DFT results

La5Ag2Sn (space group I4/mcm) was studied in HSEsol, where its density of states within about 0.4 eV of the Fermi level equals 0.977 states/eV per atom.
Within DFT (r2SCAN), TaFe4Rh (space group F-43m) is found to have a density of states within about 0.4 eV of the Fermi level of 0.827 states/eV per atom, a spin polarisation near the Fermi level of -36.82 % and a largest spin moment on one atom of 2.375 μB.